DFT results

| crystal | symmetry | system | functional | remark | result |
|---|---|---|---|---|---|
| CuRh2Se4 | Fd-3m | +0.8% biaxial strain in the (001) plane | MACE-MPA-0 (machine-learned potential) | - | strain energy E_s 0.999 meV/atom; average in-plane stress (σ_xx + σ_yy)/2 (tensile > 0) 0.976 GPa |
| InO3Sc | P3m1 | - | vdW-DF-cx | doubtful | harmonic average of the effective mass of holes over crystal directions 0.991 mₑ |